Calculations on the (11-20) surface of Al3NPAs (P3m1) (7.3 Å film) with HSEsol yield a theoretical band gap of 2.05 eV.
Calculations on the (0001) surface of Lu2O3 (P-3m1) (5.6 Å film) with HSE06@PBE yield a theoretical band gap of 5.48 eV. Experiment gives bulk Lu2O3 (cubic, Ia-3) a band gap of 5.8 eV.
With optB88-vdW, we obtain for orthorhombic Hf1 Mo2 W2 Zr1 (Imm2, No. 44) a theoretical band gap of 0.00 eV.
Calculations on tetragonal Mg2 N4 Si1 Sn1 (I-4, No. 82) with DFT-PBE yield a theoretical band gap of 2.02 eV.